Simulation summary

crystal, space group, case, theory, result
MgLi, "P-6m2, no. 187", 1/1 superlattice, PBEsol, D_calc 1.237 g cm⁻³; unit-cell parameter a 3.102 Å; c lattice constant 5.032 Å; avg. distance from Mg to its 12 NNs 3.095 Å
SnS2, -, "2D sheet, 180°-twisted bilayer, S-on-S stacking", PBE+D3(BJ), ionisation energy 6.74 eV
GaSe, -, 2D sheet, MACE-MPA-0+D3(BJ) (machine-learned potential), ΔEf -0.54 eV atom⁻¹
ZrS2, -, "2D sheet, untwisted bilayer, S over a subsurface S site of the other layer", rev-vdW-DF2, ionisation energy 6.53 eV
orthorhombic PtSi, "Pnma, no. 62", -, r2SCAN, "near-Fermi-level density of states (DOS, window half-width ≈ 0.4 eV) 0.219 states/eV per atom"
SnHf2SiO8, "Pc, no. 7", 2/2 superlattice, PW91, hole effective mass (harmonic mean over directions) 2.081 m_0
GaScS3, -, "2D sheet, bilayer, 0° twist, S atop Ga", PBE+D3(BJ), unit-cell parameter a 3.691 Å; mean nearest-neighbour distance 2.340 Å; geometric thickness (center to center of the outermost atoms) 15.06 Å; centre-to-centre interlayer spacing 9.023 Å
AlInO3, "R3c, no. 161", -, SevenNet-l3i5 (machine-learned potential), mean atomic volume 10.6 Å³/atom
NbTaLi2N2Cl2, "P3m1, no. 156", 2/2 superlattice, PET-MAD-S 1.6 (machine-learned potential), mean atomic volume 13.2 Å³/atom
Sn2Si2CGe3, "Pmm2, no. 25", -, LDA, calculated band gap 0.00 eV
SrScSi4, I-4m2, -, SevenNet-l3i5 (machine-learned potential), ΔEf -0.29 eV atom⁻¹
NbTaZr2C2N2, "Pm, no. 6", 1/1 superlattice, r2SCAN, "near-Fermi-level density of states (DOS, window half-width ≈ 0.4 eV) 0.295 states/eV per atom"